triclinic La₄MgTi₃O₁₂ (P-1) was studied in r²SCAN+U, where its modulus of rigidity equals 79.1 GPa, its Young modulus equals 204 GPa, its Poisson ratio (ν) equals 0.29, its theoretical density equals 6.11 g cm⁻³, its hydrostatic bulk modulus equals 159 GPa and its universal anisotropy index (5G_V/GR + KV/KR − 6) equals 0.26.
hexagonal Ta₄C₂PS (P-6m2) was studied in r²SCAN, where its modulus of rigidity equals 121 GPa, its Young modulus equals 309 GPa, its Poisson ratio (ν) equals 0.27, its theoretical density equals 12.4 g cm⁻³, its hydrostatic bulk modulus equals 227 GPa and its universal anisotropy index (5G_V/GR + KV/KR − 6) equals 0.15.